Calculated properties

Within r²SCAN, Zn3AuAg (Cmcm) is found to have an EFG Vzz (Ag) of 3.63 ×10²¹ V/m² and a quadrupole asymmetry parameter for silver of 0.76.